Ti2HfO [#65]
functional: PBEsol, quasi-harmonic to first order
mean linear thermal expansion at 300 K by PBEsol: 7.9 10⁻⁶/K
mean linear thermal expansion from 300 to 1000 K by PBEsol: 8.9 10⁻⁶/K
mean Grüneisen parameter at 300 K by PBEsol: 1.46

SnMgBa [#129]
functional: HSE06 with spin-orbit coupling
band gap by HSE06 with spin-orbit coupling: 0.00 eV
inversion energy by HSE06 (negative if inverted): -0.04 eV
topological band gap by HSE06: 0.00 eV